Calculated properties

| Formula | Space group | Case | Theory | Remark | Result | measured |
|---|---|---|---|---|---|---|
| AgInP2Se6 | P-31c, No. 163 | ultrathin sheet, 4-layer stack | rVV10 | - | electron band mass 0.14 mₑ | - |
| Eu2GeAs2 | Cmc2_1, No. 36 | - | MACE-MPA-0 (machine-learned potential) | - | K0 46 GPa | - |
| Cd5HgSe5Te | Cm | - | HSE06 | - | calculated max. energy gap near EF 1.018 eV; calculated E_LUMO − E_HOMO 1.018 eV | - |
| ordered Ta8CuAuAl1.5Ga0.5 | I422, No. 97 | - | PBEsol | - | DOS within ~0.4 eV of EF 0.688 states/eV per atom; E_mix (ref. Ta8CuAuGa2 and Ta8CuAuAl2, both P422) -5.180 meV per atom | - |
| HfSn2S4Se2 | C2/m, No. 12 | ultrathin sheet, 3-layer stack | rVV10 | - | calculated smallest direct gap 0.490 eV | - |
| SrCuIn3 | I4mm | Ba substituting for Sr, 1 in 5 | r2SCAN | - | DOS within ~0.4 eV of EF 0.381 states/eV per atom | - |
| ordered Hg0.5Zn0.5Se0.5Te0.5 | Pmn2_1, No. 31 | (100)-oriented surface, 6.4 Å thick film | LDA | - | specific surface energy 0.3 J m⁻² | - |
| PdAl | P213 | Cd substituting for Pd, 1 in 32 | r2SCAN | - | DOS within ~0.4 eV of EF 0.190 states/eV per atom | - |
| ScRh4Ga3 | R-3m | - | PBEsol | - | ΔHf -0.9 eV per atom | - |
| ordered Cs0.2Rb0.8Br | Immm, No. 71 | (001)-oriented surface, 12.2 Å thick film | HSE12s | - | calculated band-gap energy 4.9 eV | - |
| YScAs | P4/nmm, No. 129 | - | OFR2 | - | DOS within ~0.2 eV of EF 0.773 states/eV per atom | - |
| CoNiPt2Se8 | P1 | - | SOGGA | doubtful: it includes the strain energy of another functional's geometry | ΔHf -0.4 eV per atom | - |
| SnS2 | R-3m, No. 166 | - | HSE12s | - | calculated band-gap energy 2.4 eV | SnS2 (CdI2 type, P-3m1): band gap 2.22 eV (single crystal, 300 K, indirect, allowed transitions, optical absorption) |
| RbAuBr4 | P2_1/c, No. 14 | (001)-oriented surface, 8.7 Å thick film | PBEsol | - | ionization potential (IP) 6.7 eV | - |
| 1T-VS2 | - | Ga_{V}, on 1 of 9 sublattice sites | PBEsol+DMFT | - | largest long-lived d-shell local moment in the paramagnetic state 0.446 μ_B; largest unscreened (instantaneous) d-shell local moment 1.849 μ_B | - |
| V8Mo4Cr | C2/m | (100) surface, 8.5 Å film | r2SCAN | - | avg. NN distance rNN 2.454 Å; vertical distance between the film's topmost and bottommost nuclei 7.617 Å; separation of the closest pair of atoms 2.349 Å | - |